At the r2SCANh level, Sr2Ti6O11N2 (Cm) shows a formation energy of -3.11 eV/atom.

According to DFT (r2SCAN), Zr4Ru (I4/m) has a formation energy of -0.27 eV/atom.

At the DFT (r2SCAN) level, Ta4Ga2C (P-3m1, no. 164) shows a formation energy of -0.33 eV/atom.

According to r2SCAN+U, GaV3O8 (Cm, no. 8) has a formation energy of -2.33 eV/atom.

At the r2SCAN+rVV10 level, In5As3S3 (Pmm2) shows a formation energy of -0.49 eV/atom.

At the DFT (r2SCAN) level, Sc2AsSe (Imma, no. 74) shows a formation energy of -1.75 eV/atom.

At the DFT (r2SCAN) level, Na8Sn3 (R-3m, no. 166) shows a formation energy of -0.23 eV/atom.

According to r2SCAN+U, ZnNiGe2O6 (R3, no. 146) has a formation energy of -1.75 eV/atom.

According to DFT-PBEsol, Li2Cu3 (P-1, no. 2) has a formation energy of -0.02 eV/atom.

According to r2SCAN+rVV10, Ag2MgSiSe4 (I-4, no. 82) has a formation energy of -0.60 eV/atom.

At the HSEsol level, NaLuTi2O6 (Pmn2_1, no. 31) shows a formation energy of -3.24 eV/atom.

At the DFT (r2SCAN) level, Mn3Os13 (Amm2, no. 38) shows a formation energy of 0.10 eV/atom.